HSE12 predicts that tetragonal Ba$_{2}$LaNdN$_{2}$ (P4mm) (remark: doubtful: it includes the strain energy of another functional's geometry) has an energy of mixing from BaLaN and BaNdN in the P4/nmm structure of -12.67 meV/atom.